Computed values

Within r²SCAN, ScBeSi (P63/mmc) is found to have an E_f of -0.63 eV atom⁻¹.
Pd₄CuH₄ (I4/m, No. 87) was studied in PBEsol, where its shear modulus of elasticity equals 33 GPa and its E-modulus equals 94 GPa.
Within r²SCAN, a (1 1 2)-oriented ZnBeSe₂ surface (P-4m2, No. 115) is found to have a specific surface energy of 0.45 J/m².
PdCuGe (P-62m) was studied in r²SCAN, where its shear modulus of elasticity equals 39 GPa and its E-modulus equals 107 GPa.
Within r²SCAN, Cs₂SnBr₂Cl₄ (I4/mmm, No. 139) is found to have a density ρ of 3.76 g/cc, an E_hull (compound itself excluded from the hull) of 4 meV atom⁻¹ and a cohesive energy of 3.07 eV atom⁻¹.
Within AMSET without the carriers' screening of phonons (r²SCAN's bands fitted to HSE06's, with spin-orbit coupling), Sr₄Bi₂Te (I-42d, No. 122) (temperature: 600, bands: hse06, carriers: electrons, doping: 19) is found to have an AMSET-calculated electron mobility μe at 600 K of 109 cm²/Vs, an AMSET-calculated n-type mobility at 600 K along the axis with the second-highest mobility of 75 cm²/Vs, a POP share of the total electron scattering rate at 600 K (pure crystal) of 97 %, an electron POP scattering rate at 600 K (undoped crystal) of 88.7 per ps, a μn from AMSET at 600 K and 10¹⁹ electrons/cm³ of 68 cm²/Vs and an electron conductivity σn at 600 K (10¹⁹ electrons/cm³, AMSET) of 108 S/cm.
La6MoO12 (R-3) was studied in r²SCAN's bands fitted to HSE06's (with spin-orbit coupling), where its energy gap Eg of the band structure used, at the HSE06+SOC level equals 3.89 eV.
Ir₂Be₃ (I4/mmm, No. 139) was studied in PBEsol, where its atomic volume equals 10.2 Å³/atom.
Within r²SCAN, at 300 K with vibrations, MgCu₆Zn₅ (P-3m1, No. 164) is found to have a r2SCAN volume at room temperature including vibrational effects of 13.05 Å³/atom.
Cs₇GaAs₂ (Immm, No. 71) (wavelength: 555, thickness: 200) was studied in r²SCAN, where its polarization contrast in reflectance at 555 nm equals 7 points.
Within the Bethe-Salpeter equation for an X-ray absorption spectrum (on r²SCAN's bands), MgAl3(NO2)F12 (R-3m) is found to have a BSE absorption cross-section at the first N K-edge peak of 15.4 Mb.
CrTiNbO₆ (P-42₁m, No. 113) was studied in r²SCAN+U, where its shear modulus of elasticity equals 111 GPa and its E-modulus equals 287 GPa.
V₂MoC₃ (P6₃/mmc, No. 194) was studied in r²SCAN, where its bulk modulus K equals 332 GPa.
Within HSEsol, CaCu2O3 (Cmmm) is found to have a net magnetization of 0.00 μ_B/atom.
FeTeO₃ (Pnma, No. 62) was studied in r²SCAN+U, where its net magnetization equals 0.00 μ_B/atom.
Within PBEsol, RbOs2O6 (Fd-3m) is found to have a net magnetization of 0.00 μ_B/atom.
a (1 0 1)-oriented KInTe surface (Pnma, No. 62) was studied in r²SCAN, where its IP equals 3.38 eV.
Within Boltzmann equation in r²SCAN, Rb₅AlO₄ (Pca2₁, No. 29) is found to have a wave-like tunneling fraction of the lattice thermal conductivity at room temperature calculated with r2SCAN of 48 %, a ratio of κL in the most conductive direction to that in the least conductive at room temperature (Boltzmann transport, r²SCAN) of 1.93, a worst-direction phonon thermal conductivity kph at room temperature (Boltzmann transport, r2SCAN) of 0.37 W/(m·K), a mean fractional phonon linewidth ⟨Γ/ω⟩ at room temperature from r²SCAN of 6.3 % and an orientation-averaged phonon thermal conductivity at room temperature from r²SCAN Boltzmann transport calculations of 0.54 W/(m·K).
Within r²SCAN, a (0001)-oriented MgPtTeO₆ surface (P-31c, No. 163) is found to have an IP of 7.86 eV.
Within r²SCAN+U, CsCuO (I4₁/acd, No. 142) is found to have a computed smallest direct gap of 2.22 eV.
Within r²SCAN, ZnAl₂GeN₄ (Pmn2₁, No. 31) (temperature: 300) is found to have a c-axis phonon thermal conductivity κph at room temperature (Boltzmann transport equation, r²SCAN meta-GGA) of 77.35 W/(m·K).
Ca2SnGeTe4 (Pm) was studied in HSE06, where its computed VBM–CBM gap equals 1.03 eV.
Within r²SCAN, zinc-blende boron phosphide is found to have a shear modulus of elasticity of 174 GPa and an E-modulus of 388 GPa. Experimentally, it has a shear modulus of 136 GPa and a Young's modulus of 324 GPa.
Within r²SCAN, Y₃Ni₃InSb₂ (Imm2, No. 44) is found to have an atomic volume of 21.5 Å³/atom.
Within PBEsol, RuZn₅ (Immm, No. 71) is found to have a shear modulus of elasticity of 67 GPa and an E-modulus of 174 GPa.
KGa₃SnP₄ (P3m1, No. 156) (temperature: 300) was studied in r²SCAN+rVV10, where its c-axis phonon thermal conductivity κph at room temperature (Boltzmann transport equation, r²SCAN meta-GGA) equals 3.27 W/(m·K).
KAg₅Si₃O₉ (P2₁2₁2₁, No. 19) was studied in r²SCAN, where its net magnetization equals 0.00 μ_B/atom.
Within HSE06, ThTiO₄ (I4₁/a, No. 88) is found to have a computed smallest direct gap of 5.57 eV and a computed SOC-corrected band gap of 5.42 eV.
Within r²SCAN, paratellurite (tellurium dioxide) is found to have an E_f of -1.06 eV atom⁻¹. When it is measured, the formation enthalpy is -78 kcal/mol (298 K).
Within HSE06, LuZnAlC₂ (P3m1, No. 156) is found to have a net magnetization of 0.00 μ_B/atom.
Within r²SCAN+rVV10, GaSO₃Cl₂F (P-1, No. 2) is found to have a computed VBM–CBM gap of 4.94 eV.
a (1 0 1)-oriented ordered Na₀.₅Li₀.₅MoOBrF₄ surface (P-1, No. 2) was studied in r²SCAN+rVV10, where its specific surface energy equals 0.22 J/m².